Simulation summary

According to rev-vdW-DF2, HF adsorbed on Co(0001) has a length of the F–H bond in the adsorbed state of 0.95 Å.